DFT results

When ordered In0.8Al0.2Sb (space group #119) (under +2.25% shear between [110] and [001]) is calculated with r²SCAN (remark: without LO-TO splitting), the top zone-centre optical mode is 305 cm^-1.

We ran PBEsol on Al2InNP2 (space group #119) and found that its single-crystal elastic constant C13 is 77.45 GPa, its single-crystal elastic constant C33 is 106.7 GPa, its single-crystal elastic constant C44 is 50.97 GPa, its ν (Hill average) is 0.305, its empirically estimated Vickers hardness is 6.650 GPa and its longitudinal wave speed cL in a polycrystal is 6.386 km/s.

When Sn3SSe2Te3 (space group P3m1) is calculated with r²SCAN+rVV10 (remark: doubtful: it relaxed to a cell whose proportions differ from the given one's by over 8%), the N(E) within ~0.2 eV of EF is 0.194 states/eV per atom, the polycrystalline shear modulus in the Voigt-Reuss-Hill approximation is 14.13 GPa, the modulus of elasticity (Hill average) is 36.56 GPa, the single-crystal elastic constant C11 is 79.11 GPa, the single-crystal elastic constant C12 is 31.92 GPa and the single-crystal elastic constant C13 is 15.74 GPa.

When Al3GaP2Sb2 (space group #8) is calculated with r²SCAN, the me* is 0.23 m_0.

We ran SevenNet-0 (machine-learned potential) on vanadium tantalum niobium carbide (V3Ta2NbC6) (space group #99) (remark: without LO-TO splitting) and found that its top zone-centre optical mode is 655 cm^-1.

When cadmium tin arsenide (CdSn2As2) (space group #166) (under +4.5% shear between [11-20] and [1-100]) is calculated with HSE06, the theoretical band gap Eg is 0.00 eV.

We ran HSE06 on silver aluminum gallium oxide (Ag3AlGa2O6) (space group #12) (+2% [001] uniaxial strain, lateral dimensions fixed) and found that its theoretical band gap Eg is 2.19 eV.

When BaCuLaS2Se (space group #63) is calculated with PBEsol, the ΔEf is -1.72 eV/atom.

We ran PET-OMat-S (machine-learned potential) on copper tin lead sulfide (Cu4SnPbS6) (space group #8) and found that its ΔEf is -0.29 eV/atom.

When CCo2ScSi (space group #42) is calculated with r²SCAN, the lattice parameter a is 5.020 angstrom, the lattice parameter b is 5.019 angstrom, the lattice parameter c is 8.765 angstrom, the D_calc is 6.104 g/cc, the average nearest-neighbour interatomic distance is 2.158 angstrom and the average distance from C to its 5 nearest neighbors is 2.044 angstrom.

We ran vdW-DF3-opt1 on CHf2Sn (space group #160) and found that its N(E) within ~0.2 eV of EF is 0.364 states/eV per atom and its average Fermi velocity is 6.031 10⁵ m/s.

When intermetallic WRuIr2 (space group #123) is calculated with HSE06, the theoretical band gap Eg is 0.00 eV.

We ran r²SCAN on ordered Cs1.5Rb0.5Te (space group #115) (+1.5% equibiaxial strain in (001), other strain components zero) (remark: without LO-TO splitting) and found that its top zone-centre optical mode is 75 cm^-1.

We ran SevenNet-l3i5+D3(BJ) (machine-learned potential) on lithium titanium chloride (Li2TiCl6) (space group #148) and found that its polycrystalline shear modulus in the Voigt-Reuss-Hill approximation is 12.68 GPa, its modulus of elasticity (Hill average) is 31.71 GPa, its single-crystal elastic constant C11 is 54.23 GPa, its single-crystal elastic constant C12 is 15.59 GPa, its single-crystal elastic constant C13 is 7.37 GPa and its single-crystal elastic constant C33 is 30.78 GPa.

When Cu5InAl4 (space group P4/mmm) is calculated with MACE-MPA-0 (machine-learned potential) (remark: doubtful: it relaxed to a cell whose proportions differ from the given one's by over 8%; without LO-TO splitting), the top zone-centre optical mode is 327 cm^-1.

We ran PBEsol on intermetallic SrNi (space group #194) and found that its cell volume per atom is 24.0 Å3/atom.

We ran HISS on Al2PAs (space group Pmn21) and found that its theoretical band gap Eg is 2.37 eV.

When barium carbide (Ba2C) (space group #129) is calculated with PBEsol+D3(BJ), the theoretical band gap Eg is 0.00 eV.

We ran HSE06 on Zr3Sc2Zn (space group P4/mmm) and found that its cell volume per atom is 22.2 Å3/atom.

We ran PET-OMAD-S (machine-learned potential) on Be3S2Se2Zn (space group #160) ((0001)-plane biaxial strain: -3%) and found that its cell volume per atom is 16.0 Å3/atom.

When BCGa2Ti6 (space group #225) is calculated with WC, the ΔEf is -0.58 eV/atom.

When intermetallic Sc2NiAl (space group #123) is calculated with HSE06, the N(E) within ~0.2 eV of EF is 0.375 states/eV per atom and the average Fermi velocity is 5.315 10⁵ m/s.

When V5Ni (space group P2/m) is calculated with r²SCAN, the N(E) within ~0.2 eV of EF is 1.185 states/eV per atom.

We ran PBEsol on intermetallic BaAu2In (space group #166) and found that its bulk modulus K is 53 GPa.